DFT results

crystal	space group	method	remark	top optical phonon [cm⁻¹]
Al2AsP	C222	PBEsol	without LO-TO splitting	429
PtZnGe4N4	P4_2/mcm, no. 132	HSE06	without LO-TO splitting	1180